Calculated properties

Within DSH, palmierite-type Ba3Nb2O8 (under biaxial strain of -3% in the (10-10) plane, other dimensions fixed) is found to have a calculated Eg (direct) of 7.839 eV. Within HSEsol, Ti4NbMo3N4 (I4mm) is found to have a N(E) within ~0.4 eV of EF of 0.383 states/eV per atom. Within HSE06 hybrid DFT, Be1 Se1 Te2 Zn2 (P63mc, no. 186) (cell parameters taken from BeZn2STe2) is found to have a calculated Eg (direct) of 1.896 eV. Within DFT (PBEsol), Pb3 S2 Se1 (P-3m1, no. 164) (remark: without LO-TO splitting) is found to have a highest phonon wavenumber at q = 0 (without LO–TO splitting) of 228 cm⁻¹. Ga3 Nb1 V2 (C2/m, no. 12) was studied in DFT (PBEsol), where its bulk elastic modulus equals 163 GPa. ordered Ba0.5Ca0.5AuP (P-3m1, no. 164) was studied in PET-OMAD-S (machine-learned potential), where its elastic constant C44 equals 33.16 GPa, its Poisson's ratio (Voigt–Reuss–Hill average) equals 0.261, its polycrystalline longitudinal sound velocity equals 3.926 km/s, its isotropic aggregate VS equals 2.232 km/s and its Debye temperature (elastic) equals 262.0 K. Hg3Zn3Se4Te2 (Cm) was studied in r²SCAN+D3(BJ), where its volume equals 27.5 Å^3/atom. Bi1 Ge1 Se3 (P-31m, no. 162) was studied in optPBE-vdW, where its electron effective mass m* equals 0.11 m0.